| compound | system | theory | remark | nuclear quadrupole coupling constant C_Q of ¹⁷O [MHz] | η (EFG) |
|---|---|---|---|---|---|
| a-InGaZnO4 model prepared by cooling at 270 K/ps | O atom (bonded to 2 In, 1 Ga and 1 Zn at 1.84 to 2.35 Å), defect-free, melt-quenched sample 4 | r2SCAN | such values missed their lab check; a learned potential made the glass | -1.79 | 0.17 |